When CdI2-type silicon disulfide in P-3m1, #164 is calculated with rVV10, the a is 3.326 Å and the c-axis lattice parameter is 5.841 Å.

We ran r2SCAN meta-GGA on an Au_Zn center (site 3 of 3) in Zn4CuPd3Sr2 in P-4m2, #115 (12.5% Au doping) and found that its a is 4.378 Å, its c-axis lattice parameter is 10.31 Å, its avg. dopant–NN distance (5 neighbors) is 2.700 Å and its relative change in volume per atom is 1.604 %.